compound & symmetry & functional & lattice parameter a [Å] & unit cell dimension b [Å] & lattice parameter c [Å] \\
\hline
Cr$_{2}$Ba$_{3}$O$_{7}$ & Cmce, no. 64 & PBE+U & 21.12 & 5.667 & 5.668 \\